Computed values

bare (0001) surface of α-Al<sub>2</sub>O<sub>3</sub>, ordered monolayer of the sulfonic acid C4H10O3S (R-SO3H → RSO3* + H*, R = butyl, H* on a surface anion), Γ = 3.41 molecules nm⁻², 2/cell by r2SCAN+rVV10 on rev-vdW-DF2 geometries (remark: this kind of calculation missed its lab check; such changes were mostly too negative) -> work function shift ΔΦ on coating (vacuum-level step, excluding band bending) 0.04 eV
bare m-WO<sub>3</sub>(001) surface, ordered monolayer of the carboxylic acid C7H6O2 (R-COOH → RCOO* + H*, R = phenyl, H* on a surface anion), Γ = 1.84 molecules nm⁻², 1/cell by optB88-vdW on rev-vdW-DF2 geometries (remark: this kind of calculation missed its lab check; such changes were mostly too negative; protons moved, so the layer isn't quite the equation's product) -> work function shift ΔΦ on coating (vacuum-level step, excluding band bending) -1.78 eV
pristine W(110), ordered monolayer of the carboxylic acid C12H24O2 (R-COOH → RCOO* + ½ H2, R = undecyl), Γ = 3.54 molecules nm⁻², 1/cell by r2SCAN+rVV10 on rev-vdW-DF2 geometries (remark: this kind of calculation missed its lab check; such changes were mostly too negative; a carboxylate has bent over, and binds through its carbon too) -> overlayer-induced change in work function ΔW -1.18 eV
bare m-HfO<sub>2</sub>(001) surface, ordered monolayer of the phosphonic acid C4H11O3P (R-PO(OH)2 → RPO3H* + H*, R = butyl, H* on a surface anion), Γ = 2.53 molecules nm⁻², 2/cell by BEEF-vdW on rev-vdW-DF2 geometries (remark: this kind of calculation missed its lab check; such changes were mostly too negative; protons moved, so the layer isn't quite the equation's product; includes a rearrangement of the surface) -> work function shift ΔΦ on coating (vacuum-level step, excluding band bending) -2.09 eV
anatase-type TiO<sub>2</sub> with a clean exposed (101) plane, ordered monolayer of the thiol C2H6S (R-SH → RS* + H*, R = ethyl, H* on a surface anion), Γ = 2.58 molecules nm⁻², 1/cell by optB88-vdW on rev-vdW-DF2 geometries (remark: this kind of calculation missed its lab check; such changes were mostly too negative; protons moved, so the layer isn't quite the equation's product) -> work function shift ΔΦ on coating (vacuum-level step, excluding band bending) -1.33 eV
pristine Cu(100), ordered monolayer of the phosphonic acid C18H39O3P (R-PO(OH)2 → RPO3H* + ½ H2, R = octadecyl), Γ = 4.51 molecules nm⁻², 2/cell by optB88-vdW on rev-vdW-DF2 geometries (remark: this kind of calculation missed its lab check; such changes were mostly too negative; noisy by about 0.05 eV) -> overlayer-induced change in work function ΔW -0.81 eV
pristine Co(0001), ordered monolayer of the amine C6H7N (R-NH2 → RNH2*, R = phenyl), Γ = 3.81 molecules nm⁻², 2/cell by r2SCAN+rVV10 on rev-vdW-DF2 geometries (remark: this kind of calculation missed its lab check; such changes were mostly too negative) -> overlayer-induced change in work function ΔW -2.18 eV
bare m-ZrO<sub>2</sub>(-111) surface, ordered monolayer of the carboxylic acid C19H38O2 (R-COOH → RCOO* + H*, R = octadecyl, H* on a surface anion), Γ = 2.25 molecules nm⁻², 1/cell by BEEF-vdW on rev-vdW-DF2 geometries (remark: this kind of calculation missed its lab check; such changes were mostly too negative) -> work function shift ΔΦ on coating (vacuum-level step, excluding band bending) -1.13 eV
bare Ru(0001), ordered monolayer of the thiol C4H10S (R-SH → RS* + ½ H2, R = butyl), 3.97 molecules per nm², 1 per cell by r2SCAN+rVV10 on rev-vdW-DF2 geometries (remark: this kind of calculation missed its lab check; such changes were mostly too negative) -> overlayer-induced change in work function ΔW -1.52 eV
pristine Mo(110), ordered monolayer of the sulfonic acid C12H26O3S (R-SO3H → RSO3* + ½ H2, R = dodecyl), Γ = 3.58 molecules nm⁻², 1/cell by r2SCAN+rVV10 on rev-vdW-DF2 geometries (remark: this kind of calculation missed its lab check; such changes were mostly too negative) -> overlayer-induced change in work function ΔW -2.84 eV
bare TiN(100), ordered monolayer of the phosphonic acid C18H39O3P (R-PO(OH)2 → RPO3* + H2, R = octadecyl), 3.2 molecules per nm², 2 per cell by optB88-vdW on rev-vdW-DF2 geometries (remark: this kind of calculation missed its lab check; such changes were mostly too negative; noisy by about 0.05 eV) -> overlayer-induced change in work function ΔW 0.76 eV
clean Cu<sub>2</sub>O(111), ordered monolayer of the thiol C6H6S (R-SH → RS* + H*, R = phenyl, H* on a surface anion), Γ = 3.23 molecules nm⁻², 1/cell by BEEF-vdW on rev-vdW-DF2 geometries (remark: this kind of calculation missed its lab check; such changes were mostly too negative; a non-stoichiometric surface may be more stable; includes a rearrangement of the surface) -> work function shift ΔΦ on coating (vacuum-level step, excluding band bending) -1.14 eV
(101) surface of α-cristobalite SiO<sub>2</sub> with a single-silanol density of 4.9 nm⁻², ordered monolayer of the silanetriol C11H26O4Si (O-H* + R-Si(OH)3 → O-Si(OH)2R* + H2O, R = 11-hydroxyundecyl), Γ = 2.45 molecules nm⁻², 1/cell by rev-vdW-DF2 (remark: this kind of calculation missed its lab check; such changes were mostly too negative; the silanes aren't cross-linked) -> work function shift ΔΦ on coating (vacuum-level step, excluding band bending) -0.63 eV
bare Pt(111), ordered monolayer of the thiol C12H10S (R-SH → RS* + ½ H2, R = biphenyl-4-yl), 3.75 molecules per nm², 1 per cell by r2SCAN+rVV10 on rev-vdW-DF2 geometries (remark: this kind of calculation missed its lab check; such changes were mostly too negative) -> overlayer-induced change in work function ΔW -1.99 eV